Calculated properties

According to r²SCAN ΔSCF on r²SCAN+rVV10 geometries, a Cl atom (bonded to Sn) of intact adsorbed SnCl4 on clean RuAl(110) (coverage 1.00 per nm²) (remark: its lab check passed, but had no case like this; partly dissociated, with a bond stretched by over 18%; at best metastable, as a reacted form is lower; a charge-transfer final state, so the main line may lie higher) has a Cl 2p3/2 core-level binding energy (CLBE, Fermi-level reference, aligned to one measured peak) of 198.01 eV.

At the HSE06 ΔSCF on r²SCAN+rVV10 geometries level, a Cl atom (bonded to Hf of the surface; accepting an H bond from O) of reacted ZrCl4 (split into Cl3Zr (on Hf and O) and Cl (on Hf)) on hydroxylated (-111) face of monoclinic-phase HfO2 bearing 2.3 terminal and 2.3 bridging OH groups per square nanometer (coverage 0.76 per nm²) (remark: its lab check passed, but had no case like this; other products may be lower) shows a Cl 2p3/2 binding energy (referenced to the vacuum level of the adsorbate-free surface, calibrated to one measured line) of 202.57 eV.

At the r²SCAN ΔSCF on r²SCAN+rVV10 geometries level, a Cl atom (bonded to Al, and to Al of the surface) of intact adsorbed AlMe2Cl on clean AlN(10-10) (coverage 1.08 per nm²) (remark: its lab check passed, but had no case like this; at best metastable, as a reacted form is lower) shows a Cl 2p3/2 binding energy (referenced to the vacuum level of the adsorbate-free surface, calibrated to one measured line) of 204.83 eV.

At the r²SCAN ΔSCF on r²SCAN+rVV10 geometries level, a Cl atom (in Cl4W; bonded to W; one of 2 alike) of reacted WCl6 (split into Cl4W (on Ni and Si) and 2 × Cl (on Si)) on clean (010)-oriented NiSi surface (Pnma convention, b shorter than a and c) (coverage 0.89 per nm²) (remark: its lab check passed, but had no case like this; the thin slab distorts; the surface is metastable, as it has a lower form; other products may be lower) shows a Cl 2p3/2 core-level binding energy (CLBE, Fermi-level reference, aligned to one measured peak) of 197.97 eV.

According to PBEsol ΔSCF on r²SCAN+rVV10 geometries, a Cl atom (bonded to Ni and 2 Al of the surface) of reacted PCl3 (split into P (on Al and Ni) and 3 × Cl (on Al and Ni)) on clean NiAl(110) (coverage 1.08 per nm²) (remark: its lab check passed, but had no case like this; other products may be lower) has a Cl 2p3/2 core-level binding energy (CLBE, Fermi-level reference, aligned to one measured peak) of 198.89 eV.

According to HSE06 ΔSCF on r²SCAN+rVV10 geometries, a Cl atom (bonded to Si of the surface) of reacted HfCl4 (split into Cl3FHf (with F from the slab, on F) and Cl (on Si)) on Si(111), with one F on each top Si atom (coverage 0.87 per nm²) (remark: its lab check passed, but had no case like this; an idealized termination; other products may be lower) has a Cl 2p3/2 binding energy (referenced to the vacuum level of the adsorbate-free surface, calibrated to one measured line) of 205.39 eV.

At the r²SCAN ΔSCF on r²SCAN+rVV10 geometries level, a Cl atom (bonded to Mo, and to Zr of the surface; one of 2 alike) of intact adsorbed MoO2Cl2 on clean m-ZrO2(-111) (coverage 0.75 per nm²) (remark: its lab check passed, but had no case like this; at best metastable, as a reacted form is lower) shows a Cl 2p3/2 binding energy (referenced to the vacuum level of the adsorbate-free surface, calibrated to one measured line) of 203.59 eV.

At the r²SCAN ΔSCF on r²SCAN+rVV10 geometries level, a Cl atom (in CH3Cl2Si; bonded to Si) of reacted SiMeCl3 (split into CH3Cl2Si (on Ir and O) and Cl (on Ir)) on (111) surface of iridium with 25% of its fcc hollows occupied by oxygen in a 2×2 superstructure (coverage 0.98 per nm²) (remark: its lab check passed, but had no case like this; other products may be lower) shows a Cl 2p3/2 core-level binding energy (CLBE, Fermi-level reference, aligned to one measured peak) of 199.32 eV.

At the r²SCAN ΔSCF on r²SCAN+rVV10 geometries level, a Cl atom (bonded to 2 Zn of the surface) of reacted MoO2Cl2 (split into ClMoO2 (on Ga and O) and Cl (on Zn)) on bare a-InGaZnO4 surface (coverage 0.86 per nm²) (remark: its lab check passed, but had no case like this; one small patch, and a learned potential made the glass; other products may be lower) shows a Cl 2p3/2 binding energy (referenced to the vacuum level of the adsorbate-free surface, calibrated to one measured line) of 204.65 eV.

At the RPBE ΔSCF on r²SCAN+rVV10 geometries level, a Cl atom (bonded to Mo, and to 3 W of the surface; one of 2 alike) of intact adsorbed MoCl5 on clean W(110) (coverage 0.88 per nm²) (remark: its lab check passed, but had no case like this; may be in another magnetic state; at best metastable, as a reacted form is lower) shows a Cl 2p3/2 core-level binding energy (CLBE, Fermi-level reference, aligned to one measured peak) of 199.56 eV.

At the RPBE ΔSCF on r²SCAN+rVV10 geometries level, a Cl atom (bonded to 3 Mo of the surface) of reacted SiMe3Cl (split into C3H9Si (on O) and Cl (on Mo)) on Mo(110) with one threefold-site O atom per two top-layer Mo atoms (2×1 periodicity) (coverage 0.89 per nm²) (remark: its lab check passed, but had no case like this; other products may be lower) shows a Cl 2p3/2 core-level binding energy (CLBE, Fermi-level reference, aligned to one measured peak) of 199.00 eV.

According to PBEsol ΔSCF on r²SCAN+rVV10 geometries, a Cl atom (bonded to 3 Ru of the surface; one of 2 alike) of reacted SOCl2 (split into OS (on Ru) and 2 × Cl (on Ru)) on bare Ru(0001) (coverage 0.99 per nm²) (remark: other products may be lower) has a Cl 2p3/2 core-level binding energy (CLBE, Fermi-level reference, aligned to one measured peak) of 198.94 eV.